First-principles data

PBE0 gives ordered AlAs0.5Sb0.5 (#160) a computed bandgap of 1.74 eV. HSE06@PBE predicts that cassiterite (stannic oxide) has a computed bandgap of 2.72 eV. Measurements on it find a band gap of 3.6 eV (tetragonal). PBE0 gives CdMnS2 (Cm) a computed bandgap of 3.35 eV. As measured, Mn0.5Cd0.5S (alloy) has an optical gap of 2.24 eV (powder, direct-gap plot, (αhν)^2, diffuse reflectance Tauc plot). optB88-vdW predicts that ReMoS3Se (#25) ((010) biaxial strain, ε∥ = -2.4%, ε⊥ = 0) has a computed bandgap of 0.00 eV. r2SCAN predicts that TiNaNI (#160) has a computed bandgap of 0.00 eV. r2SCAN predicts that Nb2TiHf3N6 (#164) ((0001) biaxial strain, ε = +0.75%) has a computed bandgap of 0.00 eV. PBEsol gives ordered Ta0.5Nb0.5O2 (#65) (pressurized to 5 GPa) a computed bandgap of 0.00 eV. r2SCAN predicts that BiAlPd6 (#123) (uniaxial strain ε = -1% along [001]) has a computed bandgap of 0.00 eV. PBEsol gives In3Y (#225) (pressurized to 3 GPa) a computed bandgap of 0.00 eV. In the lab, In3Y (L1_2, Pm-3m) at ambient pressure shows a band gap of 0 eV (a metal, no gap). r2SCAN+rVV10 predicts that diamond-structure metallic lead has a computed bandgap of 0.00 eV. In the lab, Pb (Fm-3m) shows a band gap of 0 eV (a metal, no gap). r2SCANh predicts that Cd5S2Se2Te (#119) ((100) biaxial strain, ε = -0.75%) has a computed bandgap of 1.47 eV. PBE0 predicts that ordered WSe0.5Te1.5 (#156) (uniaxial strain ε = -1.2% along [11-20]) has a computed bandgap of 1.83 eV.